DFT results

1. clean m-HfO2(001), etch step SOCl2(g) → Cl (on 2 Hf) + SOCl (on 2 Hf and 1 O) (SOCl2 breaking its S-Cl bond), 1.06 nm² surface cell: r²SCAN+rVV10 (remark: not checked against measurements; the surface is metastable, as it has a lower form) adsorption energy before reaction (negative if bound) -1.48 eV, reaction energy (from the separated reactants to the product) -3.38 eV
2. OH/H-terminated Si(100)-(2×1), one OH and one H per dimer, with the OH groups all on one side of the row, etch step (*Si)2(*SiH)Si(OH) + HBr(g) → (*Si)2(*SiH)SiBr + H2O(g) (HBr replacing OH), 1.18 nm² surface cell: HSE06-D3(BJ)//r²SCAN+rVV10 (remark: not checked against measurements) adsorption energy before reaction (negative if bound) -0.51 eV, reaction energy (from the separated reactants to the separated products) -0.43 eV, reaction energy (from the separated reactants to the adsorbed products, before desorption) -0.77 eV, desorption energy of the gaseous product 0.34 eV
3. clean Si0.5Ge0.5(001)-2×1, strained to the lattice of Si (−2.0%), reaction SiH3CH3(g) → SiH2CH3* + H* (dissociative adsorption; SiH2CH3 goes to the Si atom and H to the Ge atom) at the two atoms of one dimer (bare Si and bare Ge), 2.36 nm² cell: rev-vdW-DF2//r²SCAN+rVV10 (remark: not checked against measurements; one random arrangement of the alloy) adsorption energy before reaction (negative if bound) -0.42 eV, reaction energy (from the separated reactants to the product) -1.64 eV
4. β-phase Si3N4(0001) with mixed surface termination, 6.0 NH2 plus 6.0 NH per nm², etch step (*N)2(*NH)SiF + H(g) → (*N)2SiF• + *NH2 (H• breaking the Si-N back bond (to *NH), from the N side), 1.50 nm² surface cell: HSE06-D3(BJ)//r²SCAN+rVV10 with a CCSD(T) cluster correction (remark: not checked against measurements) adsorption energy before reaction (negative if bound) -0.01 eV